Simulation summary

Q: What does r2SCAN meta-GGA give for La<sub>2</sub>YS<sub>3</sub> in I4/mmm, no. 139?
A: The field gradient Vzz (La) is 3.28 ×10²¹ V/m², the field gradient's asymmetry (La) is 0.00, the quadrupole coupling size (La) is 16.3 MHz, the highest NQR line (La) is 3.50 MHz, the field gradient Vzz (Y) is -5.19 ×10²¹ V/m² and the field gradient's asymmetry (Y) is 0.00.

Q: What does r2SCAN meta-GGA give for Be4B6O12Se in I-43m?
A: The field gradient Vzz (Be) is 0.016 ×10²¹ V/m², the field gradient's asymmetry (Be) is 0.00, the quadrupole coupling size (Be) is 0.020 MHz, the highest NQR line (Be) is 0.010 MHz, the field gradient Vzz (B) is 0.041 ×10²¹ V/m² and the field gradient's asymmetry (B) is 0.00.

Task: estimate the r²SCAN+rVV10 result for CsNiThSe<sub>3</sub> in P-1, no. 2.
Answer: field gradient Vzz (Cs) -6.78 ×10²¹ V/m², field gradient's asymmetry (Cs) 0.51, quadrupole coupling size (Cs) 0.562 MHz, highest NQR line (Cs) 0.117 MHz, field gradient Vzz (Ni) 5.18 ×10²¹ V/m² and field gradient's asymmetry (Ni) 0.31

Q: What does r2SCAN meta-GGA give for NaSn(AsO4)(CO3) in P21?
A: The field gradient Vzz (Na) is -1.31 ×10²¹ V/m², the field gradient's asymmetry (Na) is 0.56, the quadrupole coupling size (Na) is 3.30 MHz, the highest NQR line (Na) is 1.73 MHz, the field gradient Vzz (Sn) is -4.92 ×10²¹ V/m² and the field gradient's asymmetry (Sn) is 0.74.